First-principles data

| Crystal | Case | Method | Remark | Result |
|---|---|---|---|---|
| Ge(100)-(2×1):H, one H per surface dimer atom | reaction Ge-H* + SiH3(NiPr2) → Ge-NiPr2* + SiH4 (ligand's swap with surface hydrogen), 1.28 nm² surface cell | r2SCAN+rVV10 | - | ZPE shift of the forward reaction barrier, from the adsorbed state -0.02 eV; ZPE contribution to the saddle-point energy relative to the separated reactants -0.01 eV; ZPE correction to the adsorption energy of the unreacted adsorbed state 0.01 eV; ZPE(separated products) − ZPE(separated reactants) -0.08 eV |
| α-cristobalite SiO2(101) with a single-silanol surface concentration of 4.9 × 10¹⁴ cm⁻² | reaction O-BMe2* + NH3 → O-BMe(NH2)* + CH4 (co-reactant's ligand exchange; following O-H* + BMe3 → O-BMe2* + CH4; the grafted B is bonded to one O of the surface), 1.63 nm² supercell | r2SCAN+rVV10 | - | vibrational zero-point contribution to the energy barrier from the adsorbed state -0.11 eV; ΔE_ZPE of the TS, referenced to infinitely separated reactants 0.08 eV; ZPE correction to the pre-reaction adsorption energy 0.19 eV; ZPE contribution to ΔE_rxn (separated products relative to separated reactants) 0.07 eV |
| otherwise clean Ge(111)-2×2 with adatoms | reaction F* + H* → HF(g) (recombinative desorption) at an adatom and the nearest rest atom (Ge-F and Sn-H), 1.66 nm² cell | r2SCAN+rVV10 | - | zero-point vibrational energy correction to the barrier height -0.08 eV; zero-point vibrational energy (ZPVE) correction to the reaction energy for forming the separated products 0.01 eV |
| otherwise clean Si(001)-2×1, strained by −1.5% in its plane | reaction SiH2Cl* → SiHCl* + H* (decomposition of an adsorbed fragment; the group's H moves to a surface Si atom that is three or more bonds from its site, and its Si atom bonds to a surface Si atom that is two bonds from its site) at the two atoms of one dimer (Si-SiH2Cl and Si-Cl), 2.29 nm² cell | r2SCAN+rVV10 | a bare dimer is flat rather than buckled in some state; the reference surface relaxed to a lower form | zero-point vibrational energy correction to the barrier height -0.10 eV |
| bare α-Al2O3(1-102) | etch step Cl2(g) → Cl (on 1 Al) + Cl (on 1 O) (Cl2 breaking its Cl-Cl bond), 1.22 nm² cell | r2SCAN+rVV10 | - | zero-point energy term ΔZPE in the reaction barrier from the adsorbed state -0.02 eV; vibrational zero-point correction to the saddle-point energy relative to the infinitely separated reactants 0.00 eV; zero-point energy correction to the adsorption energy prior to reaction 0.02 eV; zero-point energy correction to the reaction energy relative to the separated reactants 0.01 eV |
| β-Si3N4(0001) surface with 6.0 NH2 and 6.0 NH groups per nm² | etch step (*N)2(*NH)SiF + HF(g) + H2O(g) → (*N)(*NH)SiF2 + *NH + H2O(g) (HF breaking the Si-N back bond (to *N), with H2O as the proton's relay), 1.50 nm² surface cell | r2SCAN+rVV10 | the saddle covers only a later part of the step | difference in zero-point energy between the transition state and the adsorbed state (TS minus adsorbed) 0.04 eV; change in zero-point energy from the separated reactants to the transition state 0.20 eV |
| clean (10-10) facet of wurtzite-phase ZnO | reaction Ta(NMe2)5 → Ta(NMe2)4* + NMe2* (dissociative adsorption), 1.34 nm² surface cell | r2SCAN+rVV10 | crowded by its periodic images | ZPE shift of the forward reaction barrier, from the adsorbed state -0.01 eV; ZPE contribution to the saddle-point energy relative to the separated reactants -0.04 eV |